Computed values

formula	symmetry	case	method	result
CuHg2AlS4	I-4	temperature: 600, bands: hse06, carriers: holes, doping: 19	AMSET without the carriers' screening of phonons (r²SCAN's bands fitted to HSE06's, with spin-orbit coupling)	p-type Seebeck coefficient S (10¹⁹ cm⁻³, 600 K, AMSET) 517 μV/K; AMSET-calculated p-type power factor maximized over carrier concentration at 600 K 12.8 μW/(cm K²); (S²σ)_max for hole doping along the highest-PF axis (AMSET, T = 600 K) 13.3 μW/(cm K²); AMSET peak σS² along the most favorable axis divided by σS² along the least favorable axis at equal p-type doping and 600 K 1.1; peak p-type ZT at 600 K with an assumed lattice thermal conductivity 0.56
CuAl$_{5}$Te$_{8}$	P-42m	-	AMSET without the carriers' screening of phonons (r²SCAN's bands fitted to HSE06's, with spin-orbit coupling)	p-type Seebeck coefficient S (10¹⁹ cm⁻³, 600 K, AMSET) 529 μV/K; polar optical phonon scattering rate of holes in the pure crystal at 600 K 127.5 per ps; POP share of the total hole scattering rate at 600 K (pure crystal) 80 %; AMSET electrical conductivity at 600 K for a hole concentration of 10¹⁹ cm⁻³ 16 S/cm
1T-ZrS$_{2}$	P-3m1	temperature: 600, bands: hse06, carriers: holes, doping: 19	AMSET without the carriers' screening of phonons (r²SCAN's bands fitted to HSE06's, with spin-orbit coupling)	p-type Seebeck coefficient S (10¹⁹ cm⁻³, 600 K, AMSET) 437 μV/K; AMSET-calculated p-type power factor maximized over carrier concentration at 600 K 8.2 μW/(cm K²); (S²σ)_max for hole doping along the highest-PF axis (AMSET, T = 600 K) 11.2 μW/(cm K²); AMSET peak σS² along the most favorable axis divided by σS² along the least favorable axis at equal p-type doping and 600 K 2.1; peak p-type ZT at 600 K with an assumed lattice thermal conductivity 0.34
Cu$_{2}$BeGeS$_{4}$	I-4	temperature: 600, bands: hse06, carriers: holes, doping: 19	AMSET without the carriers' screening of phonons (r²SCAN's bands fitted to HSE06's, with spin-orbit coupling)	p-type Seebeck coefficient S (10¹⁹ cm⁻³, 600 K, AMSET) 439 μV/K; AMSET-calculated p-type power factor maximized over carrier concentration at 600 K 22.9 μW/(cm K²); (S²σ)_max for hole doping along the highest-PF axis (AMSET, T = 600 K) 24.2 μW/(cm K²); AMSET peak σS² along the most favorable axis divided by σS² along the least favorable axis at equal p-type doping and 600 K 1.1; peak p-type ZT at 600 K with an assumed lattice thermal conductivity 0.69